Simulation summary

AgCsBrF (P6<sub>3</sub>mc, No. 186) / r2SCAN+rVV10 / field gradient Vzz (Cs) 6.52 ×10²¹ V/m² / field gradient's asymmetry (Cs) 0.00 / quadrupole coupling size (Cs) 0.541 MHz / highest NQR line (Cs) 0.116 MHz / field gradient Vzz (Ag) -3.36 ×10²¹ V/m² / field gradient's asymmetry (Ag) 0.00
hafnium cobalt boride (Hf<sub>2</sub>CoB<sub>2</sub>) (P4/mbm, No. 127) / DFT-r2SCAN / field gradient Vzz (Hf) -14.8 ×10²¹ V/m² / field gradient's asymmetry (Hf) 0.95 / quadrupole coupling size (Hf) 1205 MHz / highest NQR line (Hf) 233 MHz / field gradient Vzz (Co) 2.35 ×10²¹ V/m² / field gradient's asymmetry (Co) 0.00